Calculated properties

With GGA-PBEsol, we obtain for a neutral Pd monovacancy in Pd2BaAs2 (P2/m, No. 10) (30-atom cell) a DOS near EF (about ±0.4 eV) of 0.412 states/eV per atom.
With GGA-PBEsol, we obtain for ordered Sn1.5Si5.5C (Cm, No. 8) a DOS near EF (about ±0.4 eV) of 0.201 states/eV per atom.
With GGA-PBEsol, we obtain for neutral antisite N on the C sublattice in NbZrCN (R3m, No. 160) (28-atom cell) a DOS near EF (about ±0.4 eV) of 0.333 states/eV per atom.
With GGA-PBEsol, we obtain for a neutral N monovacancy (site 1 of 3) in Nb2Hf4C3N3 (Pm, No. 6) (24-atom cell) a DOS near EF (about ±0.4 eV) of 0.292 states/eV per atom.
Calculations on Cu substituting for Ni (site 1 of 2) in PtNi3Si8 (P4/mmm) (1 in 6) with BLYP yield a DOS near EF (about ±0.4 eV) of 0.316 states/eV per atom.
Calculations on a 2D form of ordered CoI0.5Cl1.5 with GGA-PBE yield a DOS near EF (about ±0.4 eV) of 0.696 states/eV per atom, a near-EF spin polarization of -75.85 %, a maximum spin magnetic moment on a single atom of 2.414 μ_B and an E_mix (reference: CoCl2 and CoI2 sheets of the same type) of 23.62 meV/atom.
With LDA, we obtain for a P-on-S substitution (site 3 of 4) in W3NbS8 (Pmm2, No. 25) (1 in 16) (remark: doubtful) a DOS near EF (about ±0.4 eV) of 0.331 states/eV per atom.
With GFN1-xTB (tight binding), we obtain for a neutral Si monovacancy (site 1 of 7) in Si7C (C2/m, No. 12) (32-atom cell) a DOS near EF (about ±0.4 eV) of 0.251 states/eV per atom.
With GGA-PBEsol, we obtain for a neutral Hf-on-Zr antisite in HfZr3N4 (Pm-3m) (32-atom cell) a DOS near EF (about ±0.4 eV) of 0.303 states/eV per atom.
With r²SCAN, we obtain for a neutral C monovacancy in NbZrC2 (R-3m, No. 166) (28-atom cell) a DOS near EF (about ±0.4 eV) of 0.274 states/eV per atom.
With GGA-PBE, we obtain for FeB-type TiSi a DOS near EF (about ±0.4 eV) of 0.421 states/eV per atom.
Calculations on a neutral Al monovacancy (site 5 of 5) in ordered W0.5Mo0.5Al5 (P312, No. 149) (36-atom cell) with GGA-PBE (remark: doubtful: the average over energy may be far from the value at the Fermi level itself, and can even change the other way) yield a DOS near EF (about ±0.4 eV) of 0.273 states/eV per atom.